| formula | symmetry | functional | result |
|---|---|---|---|
| C15 Fe2Y | Fd-3m, #227 | r2SCAN | mean on site force constant (Y) 117 N/m; mean on site force constant (Fe) 92 N/m |
| ordered In0.5Ga1.5O3 | P-1, #2 | r2SCAN | mean on site force constant (In) 299 N/m; mean on site force constant (Ga) 324 N/m; mean on site force constant (O) 244 N/m |
| Ru3Ta | Pm-3m, #221 | r2SCAN | mean on site force constant (Ta) 151 N/m; mean on site force constant (Ru) 162 N/m |
| V4SiTe4S4 | F-43m, #216 | r2SCAN | mean on site force constant (V) 173 N/m; mean on site force constant (Si) 189 N/m; mean on site force constant (Te) 120 N/m; mean on site force constant (S) 145 N/m |
| ordered Mg2Sn0.5Si0.5 | R-3m, #166 | r2SCAN | mean on site force constant (Mg) 66 N/m; mean on site force constant (Sn) 112 N/m; mean on site force constant (Si) 92 N/m |
| Mo2Ca3O7 | Cc, #9 | r2SCAN+U | mean on site force constant (Ca) 128 N/m; mean on site force constant (Mo) 437 N/m; mean on site force constant (O) 182 N/m |
| Al9Co3Y2 | Cmcm, #63 | r2SCAN | mean on site force constant (Y) 163 N/m; mean on site force constant (Co) 151 N/m; mean on site force constant (Al) 137 N/m |
| PBr5 | Pbcm | r2SCAN+rVV10 | mean on site force constant (P) 320 N/m; mean on site force constant (Br) 80 N/m |
| AlCoMnTa | F-43m, #216 | r2SCAN | mean on site force constant (Ta) 284 N/m; mean on site force constant (Mn) 246 N/m; mean on site force constant (Co) 199 N/m; mean on site force constant (Al) 177 N/m |
| CdTl4I6 | P4/mnc, #128 | r2SCAN+rVV10 | mean on site force constant (Tl) 21 N/m; mean on site force constant (Cd) 53 N/m; mean on site force constant (I) 39 N/m |
| B20-type MnGe | - | r2SCAN | mean on site force constant (Mn) 116 N/m; mean on site force constant (Ge) 112 N/m |
| Sn2La | Cmmm, #65 | r2SCAN | mean on site force constant (La) 100 N/m; mean on site force constant (Sn) 65 N/m |
| CH5FO4PSc | P2_12_12_1, #19 | r2SCAN+rVV10 | mean on site force constant (Sc) 300 N/m; mean on site force constant (H) 239 N/m; mean on site force constant (C) 779 N/m; mean on site force constant (P) 952 N/m; mean on site force constant (O) 398 N/m; mean on site force constant (F) 125 N/m |
| Ni5O8 | R-3m | r2SCAN+U | mean on site force constant (Ni) 444 N/m; mean on site force constant (O) 257 N/m |
| Mg5TeSe4 | I-4m2 | r2SCAN+rVV10 | mean on site force constant (Mg) 95 N/m; mean on site force constant (Te) 107 N/m; mean on site force constant (Se) 109 N/m |
| Fe2La2O3S2 | I4/mmm, #139 | r2SCAN | mean on site force constant (La) 186 N/m; mean on site force constant (Fe) 100 N/m; mean on site force constant (O) 143 N/m; mean on site force constant (S) 87 N/m |
| Ti3O5 | C2/m | r2SCAN+U | mean on site force constant (Ti) 296 N/m; mean on site force constant (O) 199 N/m |
| Zr2Pr2O7 | Fd-3m, #227 | r2SCAN | mean on site force constant (Pr) 182 N/m; mean on site force constant (Zr) 326 N/m; mean on site force constant (O) 177 N/m |
| SiS2-type BeI2 | - | r2SCAN+rVV10 | mean on site force constant (Be) 92 N/m; mean on site force constant (I) 74 N/m |
| Cu2InGaTe4 | I-42m | r2SCAN+rVV10 | mean on site force constant (Cu) 69 N/m; mean on site force constant (In) 114 N/m; mean on site force constant (Ga) 122 N/m; mean on site force constant (Te) 128 N/m |
| Nb2CoS6 | P-1, #2 | r2SCAN+rVV10 | mean on site force constant (Co) 200 N/m; mean on site force constant (Nb) 272 N/m; mean on site force constant (S) 157 N/m |
| Al4Bi2BaO12 | I4/m, #87 | r2SCAN | mean on site force constant (Ba) 64 N/m; mean on site force constant (Bi) 528 N/m; mean on site force constant (Al) 295 N/m; mean on site force constant (O) 235 N/m |
| KInF4 | Pnma | r2SCAN | mean on site force constant (K) 37 N/m; mean on site force constant (In) 362 N/m; mean on site force constant (F) 106 N/m |
| Al2CaSi2O8 | P-3c1, #165 | r2SCAN | mean on site force constant (Ca) 104 N/m; mean on site force constant (Al) 472 N/m; mean on site force constant (Si) 773 N/m; mean on site force constant (O) 345 N/m |
| Li2Si2O5 | Ccc2 | r2SCAN | mean on site force constant (Li) 80 N/m; mean on site force constant (Si) 771 N/m; mean on site force constant (O) 360 N/m |
| ScCuS2 | C2/m, #12 | r2SCAN | mean on site force constant (Cu) 65 N/m; mean on site force constant (Sc) 125 N/m; mean on site force constant (S) 136 N/m |
| Al2NiLu | Cmcm, #63 | r2SCAN | mean on site force constant (Lu) 122 N/m; mean on site force constant (Ni) 136 N/m; mean on site force constant (Al) 127 N/m |
| ScNbNi2Sn2 | R3m | r2SCAN | mean on site force constant (Sc) 139 N/m; mean on site force constant (Nb) 194 N/m; mean on site force constant (Ni) 157 N/m; mean on site force constant (Sn) 174 N/m |
| RhLaCa3O6 | R-3c, #167 | r2SCAN | mean on site force constant (Ca) 101 N/m; mean on site force constant (La) 252 N/m; mean on site force constant (Rh) 503 N/m; mean on site force constant (O) 146 N/m |
| BeCdO2 | I-42d, #122 | r2SCAN | mean on site force constant (Cd) 158 N/m; mean on site force constant (Be) 226 N/m; mean on site force constant (O) 225 N/m |
| CaPF7 | P-1, #2 | r2SCAN | mean on site force constant (Ca) 118 N/m; mean on site force constant (P) 878 N/m; mean on site force constant (F) 215 N/m |
| orthorhombic GaLaO3 | - | r2SCAN | mean on site force constant (La) 186 N/m; mean on site force constant (Ga) 275 N/m; mean on site force constant (O) 172 N/m |